First-principles data

| Formula | Symmetry | Functional | Polycrystalline transverse sound velocity [km s⁻¹] | Debye characteristic temperature from elastic data [K] |
|---|---|---|---|---|
| C₆Lu₅Sc₃ | P1 | PET-OMat-S (machine-learned potential) | 2.381 | 318.8 |
| Al₂Lu₅NSc | I4mm | r2SCAN | 2.473 | 292.3 |
| AlAs₂GaIn₂P₂ | P2 | PET-OMAD-S (machine-learned potential) | 2.604 | 299.8 |
| AlAsGa₂STe₂ | Cm | MACE-MPA-0 (machine-learned potential) | 2.073 | 226.1 |